Q: What does SOGGA11 give for ZrVSb in I4/mmm?
A: The DOS within ~0.2 eV of E_F is 0.660 states/eV per atom.

Task: estimate the GW (G₀W₀@r2SCAN) result for InAl4P5 in Imm2 (+4.5% shear strain between [100] and [001]).
Answer: theoretical E_g (direct) 2.201 eV